c-[CCCH(O)CHCH]* → CCHCHCH(C)O* on Ru(10-11) by harmonic transition-state theory on optB88-vdW//rev-vdW-DF2 (remark: the same calculation in rev-vdW-DF2 missed its lab check on barriers; the saddle has no imaginary mode on a rigid slab; DFT didn't follow the whole path) => log10(kf/s⁻¹) at 200 °C 10.4, log10(kf/s⁻¹) at 300 °C 11.0, log10(kf/s⁻¹) at 400 °C 11.4, log10 kr (s⁻¹) for the reverse reaction at 300 °C 3.5
*SiH3 → *SiH2 + *H over Mo(321) by harmonic transition-state theory on optB88-vdW//rev-vdW-DF2 (remark: the same calculation in rev-vdW-DF2 missed its lab check on barriers) => log10(kf/s⁻¹) at 200 °C 12.6, log10(kf/s⁻¹) at 300 °C 12.7, log10(kf/s⁻¹) at 400 °C 12.8, log₁₀(k_−1/s⁻¹), reverse step, per site with θ = 1 for each reacting adsorbate, T = 300 °C 8.2
*CH3CCH2 → *CH2CCH2 + *H over Cu(111) by harmonic transition-state theory on r²SCAN+rVV10//rev-vdW-DF2 (remark: the same calculation in rev-vdW-DF2 missed its lab check on barriers) => log10(kf/s⁻¹) at 200 °C 3.9, log10(kf/s⁻¹) at 300 °C 5.4, log10(kf/s⁻¹) at 400 °C 6.5, log₁₀(k_−1/s⁻¹), reverse step, per site with θ = 1 for each reacting adsorbate, T = 300 °C 7.9
the reaction Rh(CH2CHCH2)2* + O* → Rh(CH2CHCH2)* + CH2CH(CH2)O* on Rh(211) by harmonic transition-state theory on RPBE//rev-vdW-DF2 (remark: the path may rise further; a much lower path may exist; only an estimate, as no saddle converged) => log₁₀(k1/s⁻¹), forward step, per site with θ = 1 for each adsorbed reactant, T = 200 °C -15.9, log₁₀(k1/s⁻¹), forward step, per site with θ = 1 for each adsorbed reactant, T = 300 °C -10.9, log₁₀(k1/s⁻¹), forward step, per site with θ = 1 for each adsorbed reactant, T = 400 °C -7.3, log₁₀(k_−1/s⁻¹), reverse step, per site with θ = 1 for each reacting adsorbate, T = 300 °C -2.3